DFT results

Compound, Space group, Method, ΔEf [eV atom⁻¹]
Li5SbS4Cl2, Amm2, r2SCAN meta-GGA, -1.33
Sc2Pt3Si5, Ibam, r2SCAN meta-GGA, -0.87
FeIrRhSc, "F-43m, #216", r2SCAN meta-GGA, -0.60
P2Sr, "P2_1/m, #11", r2SCAN meta-GGA, -0.86